DFT results

[r2SCAN+rVV10 on rescaled rev-vdW-DF2 geometries] substitutional As on one Al site 4.0 Å below the Al-terminated Al3Ta(110) surface (remark: the same calculation in rev-vdW-DF2 missed its lab check on pure metals): substitutional incorporation energy (As source: gaseous AsH3 minus 3/2 H2, Al sink: crystalline Al) = 0.36 eV
[RPBE on rescaled rev-vdW-DF2 geometries] substitutional W at the Ta site 3.3 Å below the Si-terminated TaSi2(10-12) surface (remark: the same calculation in rev-vdW-DF2 missed its lab check on pure metals): energy to replace one tantalum atom with tungsten using the elemental solids as reservoirs = 0.55 eV, segregation energy E_seg with respect to the same type of site at a depth of 4.2 Å (negative if this site is favoured) = -0.03 eV
[rev-vdW-DF2] Mo substituting for one Al atom in the top layer of Al/Ni-terminated NiAl(110) (remark: this method missed its lab check on pure metals): energy to replace one aluminum atom with molybdenum using the elemental solids as reservoirs = 2.45 eV, segregation energy E_seg with respect to the same type of site at a depth of 4.2 Å (negative if this site is favoured) = 0.14 eV
[r2SCAN+rVV10 on rescaled rev-vdW-DF2 geometries] Cu(100) slab with a single I-for-Cu substitution at 1.8 Å depth (remark: the same calculation in rev-vdW-DF2 missed its lab check on pure metals; metastable, as the impurity lies over 1 eV lower away from the site): reaction energy for substituting I for Cu, consuming HI(g) and yielding ½ H2(g) and Cu(s) = 2.82 eV, segregation energy E_seg with respect to the same type of site at a depth of 5.4 Å (negative if this site is favoured) = 0.15 eV
[RPBE on r2SCAN geometries] Au atom occupying an W site in amorphous W4N, mean over sites (remark: not checked against measurements; a learned potential made the glass): E_sub (vs. bulk Au and bulk W) = 1.03 eV
[rev-vdW-DF2] Si in place of one Mo atom 1.7 Å below the Si-terminated hexagonal MoSi2(10-11) surface, Si relaxes off the site (remark: this method missed its lab check on pure metals): energy to replace one molybdenum atom with silicon using the elemental solids as reservoirs = 1.95 eV, segregation energy E_seg with respect to the same type of site at a depth of 4.6 Å (negative if this site is favoured) = -2.17 eV
[BEEF-vdW on rescaled rev-vdW-DF2 geometries] Cl in place of one Mo atom in the top plane of the Mo(100) surface, Cl relaxes off the site (remark: the same calculation in rev-vdW-DF2 missed its lab check on pure metals; run without spin, though it may be magnetic; metastable, as the impurity lies lower away from the site): reaction energy for substituting Cl for Mo, consuming HCl(g) and yielding ½ H2(g) and Mo(s) = -0.95 eV, segregation energy E_seg with respect to the same type of site at a depth of 4.6 Å (negative if this site is favoured) = -5.33 eV
[BEEF-vdW on rescaled rev-vdW-DF2 geometries] substitutional Ag on one Si site 4.4 Å below the Si-terminated C54-TiSi2(111) surface, axes a < b < c (remark: the same calculation in rev-vdW-DF2 missed its lab check on pure metals; the clean surface is partly reconstructed): energy to replace one silicon atom with silver using the elemental solids as reservoirs = 2.16 eV
[RPBE on rescaled rev-vdW-DF2 geometries] Hf in place of one Ru atom in the top plane of the Ru(10-10) surface (remark: the same calculation in rev-vdW-DF2 missed its lab check on pure metals): energy to replace one ruthenium atom with hafnium using the elemental solids as reservoirs = -1.61 eV, segregation energy E_seg with respect to the same type of site at a depth of 4.6 Å (negative if this site is favoured) = -0.94 eV
[BEEF-vdW on rescaled rev-vdW-DF2 geometries] I in place of one Si atom 1.4 Å below the Si-terminated MnP-type RhSi(011) surface, axes b < a < c (remark: the same calculation in rev-vdW-DF2 missed its lab check on pure metals; metastable, as the impurity lies over 1 eV lower away from the site): reaction energy for substituting I for Si, consuming HI(g) and yielding ½ H2(g) and Si(s) = 2.96 eV
[BEEF-vdW on rescaled rev-vdW-DF2 geometries] substitutional As at the Ir site 3.5 Å below the Si-terminated IrSi(011) surface, axes b < a < c (remark: the same calculation in rev-vdW-DF2 missed its lab check on pure metals; a whole plane shifted sideways, so it may depend on the slab's size): substitutional incorporation energy (As source: gaseous AsH3 minus 3/2 H2, Ir sink: crystalline Ir) = 1.70 eV
[rev-vdW-DF2] I in place of one N atom 4.8 Å below the N-terminated ε-TaN(10-11) surface (remark: this method missed its lab check on pure metals): substitution energy (I taken from gaseous HI minus ½ H2, N returned to gaseous NH3 minus 3/2 H2) = 10.54 eV
[r2SCAN+rVV10 on rescaled rev-vdW-DF2 geometries] Cl_Si in WSi2(112) (tetragonal phase, Si termination, depth 2.5 Å) (remark: the same calculation in rev-vdW-DF2 missed its lab check on pure metals; metastable, as a structure with a displaced host atom lies over 1 eV lower): reaction energy for substituting Cl for Si, consuming HCl(g) and yielding ½ H2(g) and Si(s) = 4.22 eV, segregation energy E_seg with respect to the same type of site at a depth of 4.4 Å (negative if this site is favoured) = -0.07 eV
[BEEF-vdW on rescaled rev-vdW-DF2 geometries] Zr_Ni defect 4.0 Å beneath the Ni/Si-terminated (111) surface of NiSi, axes b < a < c (remark: the same calculation in rev-vdW-DF2 missed its lab check on pure metals; metastable, as a structure with a displaced host atom lies lower): ΔE for host + Zr(s) → host with Zr replacing one Ni + Ni(s, ferromagnetic) = 1.81 eV
[r2SCAN+rVV10 on rescaled rev-vdW-DF2 geometries] substitutional Ru at the Nb site 1.2 Å below the Si-terminated NbSi2(10-12) surface (remark: the same calculation in rev-vdW-DF2 missed its lab check on pure metals): energy to replace one niobium atom with ruthenium using the elemental solids as reservoirs = 0.16 eV, segregation energy E_seg with respect to the same type of site at a depth of 4.1 Å (negative if this site is favoured) = -0.61 eV
[RPBE on r2SCAN geometries] Sb atom occupying an Ta site in amorphous Ta2N, mean over sites (remark: not checked against measurements; a learned potential made the glass): E_sub (vs. bulk Sb and bulk Ta) = 2.24 eV